ordered Mg$_{0.75}$Zn$_{0.25}$SiO$_3$ in C2, no. 5 by SevenNet-0 (machine-learned potential) → volume 14.4 Å^3/atom
MoSSe in Cm, no. 8, 2D sheet, 1-layer by MACE-MPA-0+D3(BJ) (machine-learned potential) → cleavage energy E$_{cl}$ 0.54 J/m2
ordered Cd$_{0.5}$Hg$_{0.5}$S$_{0.5}$Te$_{0.5}$(11$\bar{2}$0) surface in P3m1, no. 156, d$_{slab}$ = 4.5 Å by DFT (PBE) → calculated VBM–CBM gap 1.79 eV
ordered Ba$_{0.5}$Sr$_{0.5}$Pt$_5$ in P6/mmm, no. 191 by MACE-MPA-0 (machine-learned potential) → single-crystal elastic constant C44 66.83 GPa, max. Γ phonon freq. (computed cell) 199.0 1/cm, ΔH$_{mix}$ relative to BaPt$_5$ (P6/mmm) and SrPt$_5$ (P6/mmm) 4.016 meV per atom, polycrystalline Poisson's ratio ν (Hill average) 0.330, longitudinal wave speed c$_L$ in a polycrystal 3.980 km s⁻¹, polycrystalline transverse sound velocity 2.004 km s⁻¹
Pb$_3$SeTe$_2$(10$\bar{1}$0) surface in P$\bar{3}$m1, no. 164, d$_{slab}$ = 7.8 Å by DFT (PBEsol) → mean nearest-neighbour distance 2.960 angstrom, z$_{max}$ − z$_{min}$ of the slab's atomic positions 6.955 angstrom, minimum distance between any two atoms 2.824 angstrom
AlBN$_2$(11$\bar{2}$0) surface in P3m1, no. 156, d$_{slab}$ = 8.6 Å by DFT (PBEsol) → E$_{vac}$ − E$_{CBM}$ 2.49 eV
ordered W$_{0.5}$Mo$_{0.5}$STe in Cm, no. 8, 2D sheet, 1-layer by vdW-DF2 (remark: doubtful) → ionization potential 4.54 eV
HfZr$_2$S$_6$ in P$\bar{3}$m1, no. 164, neutral antisite Zr on the Hf sublattice, supercell of 36 atoms by r2SCAN+D3(BJ) → avg. 1NN radial relaxation around the defect (+ outward, − inward) 0.022 angstrom, largest displacement magnitude among host-lattice atoms 0.022 angstrom
In3PAsSb in P3m1, (11-20) surface, 6.5 Å film by DFT (PBEsol) → mean nearest-neighbour distance 2.613 angstrom, z$_{max}$ − z$_{min}$ of the slab's atomic positions 5.236 angstrom, minimum distance between any two atoms 2.514 angstrom
YCd2 in P6/mmm, (11-20) surface, 5.0 Å film by DFT (PBE) → specific surface energy 0.88 J/m2
ordered W$_{0.5}$Mo$_{0.5}$N(110) surface in I4mm, no. 107, d$_{slab}$ = 4.0 Å by DFT (PBE) → mean nearest-neighbour distance 1.985 angstrom, z$_{max}$ − z$_{min}$ of the slab's atomic positions 2.152 angstrom, minimum distance between any two atoms 1.978 angstrom
SnHfO$_4$ in Cmmm, no. 65, Si substitutional on Hf, 1 out of 4 by r2SCAN meta-GGA → lattice parameter a 6.662 angstrom, cell length b 6.725 angstrom, c lattice constant 3.135 angstrom, average distance from the dopant site to its 6 nearest neighbors 1.854 angstrom, change in cell volume per atom -4.821 %
GeO$_2$ (germania) in P4$_3$2$_1$2, no. 96, (001)-oriented surface, d$_{slab}$ = 9.1 Å by DFT (PBE) → ionization potential 8.08 eV
wurtzite AlN in P63mc, (11-20) surface, 6.3 Å film by HSE06@PBE → E$_{vac}$ − E$_{CBM}$ 2.72 eV; vs observed: AlN (wurtzite, P63mc): electron affinity 1.9 eV (298 K)
CuAgTi$_3$TeP$_6$O$_{24}$ in R3, no. 146 by MACE-MPA-0 (machine-learned potential) → single-crystal elastic constant C44 26.14 GPa, max. Γ phonon freq. (computed cell) 1170 1/cm, polycrystalline Poisson's ratio ν (Hill average) 0.332, longitudinal wave speed c$_L$ in a polycrystal 6.089 km s⁻¹, polycrystalline transverse sound velocity 3.057 km s⁻¹, θ$_D$ from elastic constants 428.0 K
Mo3Re in P4/mmm, neutral Mo vacancy (next to 8 Mo), 32-atom cell by r2SCAN meta-GGA → avg. 1NN radial relaxation around the defect (+ outward, − inward) -0.017 angstrom, largest displacement magnitude among host-lattice atoms 0.032 angstrom
Mo2Re in Fmmm, (100) surface, 6.2 Å film by DFT-LDA → density of states N(E) averaged over approximately E$_F$ ± 0.2 eV 0.622 states/eV per atom
cotunnite-type CaH2 in Pnma, (010) surface, 5.3 Å film by PBE0@PBE → calculated VBM–CBM gap 4.73 eV
NiAs-type titanium(II) sulfide by DFT (PBE) → density of states N(E) averaged over approximately E$_F$ ± 0.2 eV 0.582 states/eV per atom, Fermi-surface average of v$_F$ 2.793 10⁵ m/s
wurtzite aluminium phosphide, neutral missing Al atom, supercell of 36 atoms by r2SCAN meta-GGA (remark: doubtful: the moment doesn't fit the electron count, so bands are partly filled on this k-mesh) → total spin moment per cell 1.222 μ_B, highest spin magnetic moment among all atomic sites 0.342 μ_B
ordered Ga$_{0.4}$Al$_{0.6}$P$_{0.4}$As$_{0.6}$(100) surface in Imm2, no. 44, d$_{slab}$ = 7.9 Å by PBE+D3 → ionization potential 5.15 eV
LiSbSn$_2$O$_6$ in R3, no. 146, In substitutional on Sn (site 1 of 2), 1 out of 6 by RPBE (remark: doubtful: it includes the strain energy of another functional's geometry) → substitution energy E$_{sub}$ 0.17 eV
Pt$_3$Ag$_2$ in C2/m, no. 12 by DFT (PBEsol) → θ$_D$ from elastic constants 251.5 K
gamma-InSe in R3m, sheet, 3 layers by PBE+D3(BJ) → mean nearest-neighbour distance 2.660 angstrom, thickness excluding van der Waals radii 21.98 angstrom, average interlayer spacing 8.302 angstrom
Ti$_2$CN(010) surface in Cmmm, no. 65, d$_{slab}$ = 17.0 Å by DFT-LDA (remark: doubtful: it includes the strain energy of another functional's geometry) → specific surface energy 1.92 J/m2
TaInS$_2$(11$\bar{2}$0) surface in P$\bar{6}$m2, no. 187, d$_{slab}$ = 8.3 Å by DFT (PBEsol) → work function 4.21 eV
Ti2SiGe in Pmmm by DFT (PBEsol) → density of states N(E) averaged over approximately E$_F$ ± 0.4 eV 0.653 states/eV per atom
Na$_2$Au(101) surface in I4/mcm, no. 140, d$_{slab}$ = 8.8 Å by PBE+D4 → work function 2.80 eV
CaMnO3 in Pnma, (100) surface, 10.7 Å film by DFT (PBE) (remark: not the ground state) → ionization potential 5.48 eV
Mo$_3$Al$_8$ in C2/m, no. 12, neutral missing Mo atom (11-fold site), supercell of 33 atoms by r2SCAN meta-GGA → density of states N(E) averaged over approximately E$_F$ ± 0.4 eV 0.252 states/eV per atom
Zn$_3$SSe$_2$(11$\bar{2}$0) surface in P3m1, no. 156, d$_{slab}$ = 8.0 Å by HSE06@PBE → calculated direct band gap 3.000 eV
Al$_2$BP$_3$ in I$\bar{4}$m2, no. 119, neutral missing B atom, supercell of 30 atoms by DFT (PBEsol) → avg. 1NN radial relaxation around the defect (+ outward, − inward) 0.134 angstrom, largest displacement magnitude among host-lattice atoms 0.217 angstrom